r2SCAN gives O on F's site next to O on F's site in CaF2 (Fm-3m) (charge 0, D2h symmetry) an O–O bond length at the defect of 1.531 Å and a total spin magnetic moment of 0 μ_B.